DFT results

| crystal | symmetry | system | method | calculated E_gap [eV] |
|---|---|---|---|---|
| Ca₂BVO₆ | R3 | - | HSE03 | 4.10 |
| CaCuOS | Pmmm | - | DFT (LDA) | 0.00 |
| MgCu2TiO4 | P-6m2 | - | AM05 | 0.00 |
| SnGeO₄ | Cmmm | [010], [001] shear strain component = +1.5% | DFT-PBEsol | 0.30 |